{"compound": "LiNbO3-type zinc metastannate", "space_group": "R3c, rhombohedral", "system": "(10-10) face", "method": "r2SCAN+rVV10", "IE (semilocal DFT) [eV]": 7.00, "electron affinity E_ea calculated with a semilocal XC functional [eV]": 5.00}